1. ZrPd2Au [I4/mmm, no. 139], pressure: 20 GPa: HISS+SOC computed energy band gap 0.00 eV
2. CsK3H4 [I4/mmm, no. 139], (001)-plane biaxial strain: +2.4%, cell clamped out of plane: DFT (LDA) computed energy band gap 2.15 eV
3. BeZnTe2 [Pmc21, no. 26]: r²SCAN+rVV10 computed energy band gap 1.99 eV
4. CaO2 [C2/c, no. 15], under biaxial strain of -3% in the (001) plane: evGW@r²SCAN computed energy band gap 7.39 eV
5. MgScCuTe3 [P21/m, no. 11]: DFT-PBEsol computed energy band gap 0.25 eV
6. Ba3MoO6 [C2/m], -0.75% biaxial strain in the (001) plane: HISS+SOC computed energy band gap 4.03 eV
7. N2H8AtCl [F-43m, no. 216], pressure: 6 GPa: r²SCAN+D3(BJ) computed energy band gap 4.90 eV
8. chalcopyrite CuAlS2, under biaxial strain of +3% in the (110) plane: DFT-HSE06 computed energy band gap 2.93 eV; vs expt.: unstrained CuAlS2 (chalcopyrite, I-42d): band gap 3.5 eV (298 K)